Simulation summary

Task: estimate the r²SCAN result for LaAu2GaSi (P4/nmm).
Answer: density of states N(E) averaged over approximately E<sub>F</sub> ± 0.4 eV 0.349 states/eV per atom

Task: estimate the vdW-DF-cx result for bromine on the tellurium site (Br<sub>Te</sub>) in Co<sub>2</sub>CuTe<sub>4</sub> (I4<sub>1</sub>/amd) (1 in 16).
Answer: density of states N(E) averaged over approximately E<sub>F</sub> ± 0.4 eV 0.523 states/eV per atom

Task: estimate the r2SCAN+rVV10 result for Pt<sub>5</sub>Pd<sub>7</sub>Nb<sub>4</sub> (Cm).
Answer: density of states N(E) averaged over approximately E<sub>F</sub> ± 0.4 eV 0.511 states/eV per atom

Q: What does LDA give for rhodium on the iridium site (Rh<sub>Ir</sub>) (next to 12 Ir) in CuIr<sub>3</sub> (P4/mmm) (4.17% Rh)?
A: The density of states N(E) averaged over approximately E<sub>F</sub> ± 0.4 eV is 0.833 states/eV per atom.

Q: What does r²SCAN give for a neutral nitrogen interstitial defect (N<sub>i</sub>) in Y<sub>3</sub>SeS<sub>2</sub> (P-3m1) (24-atom cell)?
A: The density of states N(E) averaged over approximately E<sub>F</sub> ± 0.4 eV is 0.382 states/eV per atom.

Q: What does PBEsol give for Au12AgZn3 (P4/mmm)?
A: The density of states N(E) averaged over approximately E<sub>F</sub> ± 0.4 eV is 0.297 states/eV per atom.

Q: What does LDA give for Ag<sub>2</sub>PdCr (P4/mmm)?
A: The density of states N(E) averaged over approximately E<sub>F</sub> ± 0.4 eV is 0.643 states/eV per atom, the degree of spin polarisation around E<sub>F</sub> is 73.35 % and the maximum spin magnetic moment on a single atom is 3.662 Bohr magnetons.

Q: What does r²SCAN give for a neutral tungsten-on-vanadium antisite defect (W<sub>V</sub>) in WV<sub>6</sub>Ge (Pm-3) (32-atom cell)?
A: The density of states N(E) averaged over approximately E<sub>F</sub> ± 0.4 eV is 0.831 states/eV per atom.

Q: What does optB88-vdW give for ScS (scandium monosulphide) (P6<sub>3</sub>/mmc)?
A: The density of states N(E) averaged over approximately E<sub>F</sub> ± 0.4 eV is 0.431 states/eV per atom.

Task: estimate the r²SCAN result for molybdenum on the manganese site (Mo<sub>Mn</sub>) in B2 PdMn (Pm-3m) (1 in 16) (remark: not the ground state; doubtful).
Answer: density of states N(E) averaged over approximately E<sub>F</sub> ± 0.4 eV 0.477 states/eV per atom, degree of spin polarisation around E<sub>F</sub> -26.80 %, total spin moment m<sub>s</sub> of the cell 66.56 Bohr magnetons and maximum spin magnetic moment on a single atom 4.279 Bohr magnetons

Task: estimate the WC result for lead on the titanium site (Pb<sub>Ti</sub>) in Ti<sub>2</sub>HfN (Cmmm) (1 in 18).
Answer: density of states N(E) averaged over approximately E<sub>F</sub> ± 0.4 eV 0.608 states/eV per atom

Task: estimate the r²SCAN result for Al<sub>2</sub>HgInNb<sub>8</sub>C<sub>4</sub> (Imm2).
Answer: density of states N(E) averaged over approximately E<sub>F</sub> ± 0.4 eV 0.412 states/eV per atom and enthalpy of mixing ΔH<sub>mix</sub> from the P-6m2 end members Nb<sub>4</sub>HgAlC<sub>2</sub> and Nb<sub>4</sub>InAlC<sub>2</sub> -0.960 meV atom⁻¹